Compound & Symmetry & System & Theory & Result \\
\hline
CuNCO & Cm & uniaxial [010] strain of +2.4% & r2SCAN & electron effective mass 1.36 mₑ \\
SrS3 & P-42_1m & - & PBEsol & reciprocal of the direction-averaged inverse hole effective mass 1.030 mₑ; Voigt–Reuss–Hill shear modulus 29.56 GPa; Hill-averaged Young's modulus 73.00 GPa; elastic stiffness coefficient c11 79.35 GPa; elastic stiffness coefficient c12 44.49 GPa \\
ZrVCu2Sn4 & P4mm & on the lattice of ZrVCu2Ge4 & PET-OMat-S (machine-learned potential) & Voigt–Reuss–Hill shear modulus 68.25 GPa; Hill-averaged Young's modulus 187.6 GPa; elastic stiffness coefficient c11 329.4 GPa; elastic stiffness coefficient c12 301.3 GPa; elastic stiffness coefficient c13 192.8 GPa; elastic stiffness coefficient c33 273.7 GPa \\
Cs2Sr2PAs & P4mm & - & RPA@r2SCAN & heat of formation -0.9 eV atom⁻¹ \\